DFT results

compound; symmetry; functional; net magnetization [μ_B/atom]
Ni6O9V2; P-31c; PBE0; 0.00